Computed values

Task: estimate the ωB97X-D3(BJ) result for gaseous SiHFClI (name: chlorofluoroiodosilane).
Answer: zero-point energy 0.402 eV, lowest harmonic wavenumber 136 cm-1 and highest harmonic wavenumber 2333 cm-1

Task: estimate the ωB97X-D3(BJ) result for gaseous WPhCl5⁻ (doublet, anion of: pentachloro(phenyl)tungsten).
Answer: zero-point energy 2.640 eV

Q: What does ωB97X-D3(BJ) give for gaseous CoH(CO)4 (name: tetracarbonylhydridocobalt)?
A: The zero-point energy is 1.135 eV.

Q: What does ωB97X-D3(BJ) give for gaseous SeMe (name: methylselenium)?
A: The zero-point energy is 0.967 eV, the lowest harmonic wavenumber is 528 cm-1 and the highest harmonic wavenumber is 3172 cm-1.

Q: What does ωB97X-D3(BJ) give for gaseous Ga(C5Me5) (name: (pentamethylcyclopentadienyl)gallium)?
A: The zero-point energy is 6.066 eV.

Q: What does ωB97X-D3(BJ) give for gaseous Ga(OSiH3) (name: (siloxo)gallium)?
A: The zero-point energy is 0.781 eV and the highest harmonic wavenumber is 2234 cm-1.

Task: estimate the ωB97X-D3(BJ) result for gaseous YI2(OH) (name: hydroxodiiodoyttrium).
Answer: zero-point energy 0.376 eV, lowest harmonic wavenumber 42 cm-1 and highest harmonic wavenumber 3990 cm-1

Q: What does ωB97X-D3(BJ) give for gaseous AlCl(AsH3)⁻ (doublet, anion of: (arsine)chloroaluminium)?
A: The zero-point energy is 0.629 eV and the highest harmonic wavenumber is 2247 cm-1.